First-principles data

Crystal	Symmetry	System	lab value	Functional	Remark	Surface energy per unit area [J m⁻²]
body-centered tetragonal gallium	-	(110) slab, slab thickness = 18.0 Å	Ga (Cmce): mean surface energy 0.77 J/m² (293 K)	PBEsol	-	0.7
BeTe3Zn2	No. 44	(100) slab, slab thickness = 10.4 Å	-	HSE12	doubtful: it includes the strain energy of another functional's geometry	0.3
Au3Ge2Sn2	No. 12	(001) slab, slab thickness = 18.7 Å	-	rev-vdW-DF2	doubtful: it includes the strain energy of another functional's geometry	1.0
BaIrGe	P213	(001) surface, 10.1 Å film	-	r2SCAN	-	0.8
ordered Ta0.5Nb0.5W	No. 225	(110) slab, slab thickness = 4.5 Å	-	PET-OMAD-S (machine-learned potential)	-	2.9
Cd2SeTe2Zn	No. 36	(010) slab, slab thickness = 11.4 Å	-	WC	doubtful: it includes the strain energy of another functional's geometry	0.3
NSc2Zn	No. 63	(001) slab, slab thickness = 4.4 Å	-	HISS	doubtful: it includes the strain energy of another functional's geometry	1.4
C54 titanium digermanide	-	(010) slab, slab thickness = 6.4 Å	-	LDA	-	1.6